First-principles data

optB88-vdW//rev-vdW-DF2 gives the surface reaction CH2C(O)NC(ads) + O(ads) → CHC(O)NC(ads) + OH(ads) on Ru(10-15) (remark: not checked against measurements) an energy change of the surface reaction, each species adsorbed on its own of 0.71 eV. optB88-vdW//r2SCAN+rVV10 predicts that the reaction [S]* + Mo(CO)6 → [S]Mo(CO)5* + CO at a full inhibitor layer of hexanethiol (bound by HexSH → C6H13* + S* + ½ H2; 2.6 per nm²) on bare Mo(110) slab (1.54 nm² cell) (remark: not checked against measurements; the separated products may be too high) has a reaction energy including product desorption, relative to the separated reactants of -0.09 eV.